DFT results

PBE+D3(BJ) run on HfZrSe4 in P-3m1, neutral Zr vacancy (VZr), 24-atom supercell, elemental reference states finished: E_f = 7.27 eV
PET-OMat-S+D3(BJ) (machine-learned potential) run on Cd3SeTe2 in P3m1, neutral Cd vacancy (VCd) (next to 3 Se and 1 Te), 24-atom supercell, elemental reference states finished: E_f = 2.76 eV
PBEsol run on Mg2PtAg in P4/mmm, neutral Mg vacancy (VMg), 32-atom supercell, elemental reference states finished: E_f = 2.12 eV
PET-OMAD-S (machine-learned potential) run on NaBa6Sc in P-6m2, neutral Sc-on-Ba antisite (site 2 of 2), 24-atom cell, from the pure elements finished: E_f = 1.06 eV
PBE run on HfZr in P-6m2, neutral Zr vacancy (VZr), 36-atom cell, Hf-rich growth conditions finished: E_f = 2.11 eV
WC run on Na2MgSiO4 in Pc, neutral O vacancy (VO) (site 2 of 4), 32-atom supercell, elemental reference states (remark: doubtful: it includes the strain energy of another functional's geometry) finished: E_f = 6.07 eV
r2SCAN run on Al3Ga3As4Bi2 in Cm, neutral native As interstitial (As_i), 48-atom supercell, elemental reference states (remark: doubtful) finished: E_f = 2.46 eV
MACE-MPA-0 (machine-learned potential) run on galena (PbS) in Fm-3m, neutral S interstitial, 32-atom cell, Pb-rich finished: E_f = 2.62 eV
PBE run on ScGa2AlO6 in Cm, neutral Ga vacancy (site 2 of 2), 30-atom cell, from the pure elements finished: E_f = 8.47 eV
PBEsol run on Mo2SSe3 in P3m1, neutral S on the Se site (SSe) (site 1 of 3), 24-atom supercell, elemental reference states (remark: doubtful: it includes the strain energy of another functional's geometry) finished: E_f = -0.43 eV
SevenNet-l3i5 (machine-learned potential) run on FePd in R-3m, neutral Fe vacancy, 32-atom cell, Fe-rich finished: E_f = 0.90 eV
PBE run on In5Ga3N8 in P-4, neutral In vacancy (VIn) (site 4 of 4), 32-atom supercell, elemental reference states finished: E_f = 5.43 eV
PBEsol run on HfZrO4 in Pc, neutral Li interstitial, 24-atom cell, from the pure elements (remark: doubtful: it includes the strain energy of another functional's geometry) finished: E_f = 0.89 eV
PET-OMat-S (machine-learned potential) run on WCrTe4 in P-6m2, neutral native Te interstitial (Te_i), 24-atom supercell, elemental reference states (remark: doubtful: it includes the strain energy of another functional's geometry) finished: E_f = 2.14 eV
AM05 run on Be24HfMn in C2/m, neutral Be vacancy (VBe) (site 3 of 10), 26-atom supercell, elemental reference states (remark: doubtful: it includes the strain energy of another functional's geometry) finished: E_f = 1.51 eV
PET-OMat-S (machine-learned potential) run on Ge5SiN8 in I-4, neutral Ge vacancy (VGe) (site 2 of 2), 28-atom supercell, elemental reference states finished: E_f = 7.77 eV
SCAN run on In4AlAs5 in Cm, neutral In vacancy (VIn) (site 1 of 4), 30-atom supercell, elemental reference states (remark: doubtful: it includes the strain energy of another functional's geometry) finished: E_f = 3.64 eV
LDA run on PbGeO4 in Cmmm, neutral O vacancy (4-fold site), 24-atom cell, from the pure elements finished: E_f = 2.04 eV
PET-OMat-S+D3(BJ) (machine-learned potential) run on In3GaSe3S in P3m1, neutral Se vacancy (VSe) (site 2 of 3), 32-atom supercell, elemental reference states finished: E_f = 3.06 eV
LDA run on GeBiSbSe4 in R3m, neutral native Se interstitial (Se_i), 28-atom supercell, elemental reference states finished: E_f = 1.70 eV
MACE-MPA-0 (machine-learned potential) run on GaAlSb2 in R3m, neutral Ga on the Sb site (GaSb) (next to 3 Al and 1 Ga), 28-atom supercell, elemental reference states finished: E_f = 1.13 eV
r2SCAN run on BiCuSeO in P4/nmm, neutral Bi on the Cu site (BiCu), 32-atom supercell, elemental reference states finished: E_f = 3.31 eV
LDA run on GeSi2N4 in R3m, neutral N vacancy (VN) (site 3 of 4), 28-atom supercell, elemental reference states finished: E_f = 5.74 eV
r2SCAN run on stishovite (silica), neutral O vacancy (VO), 24-atom cell, Si-rich growth conditions (remark: doubtful: it includes the strain energy of another functional's geometry) finished: E_f = 2.63 eV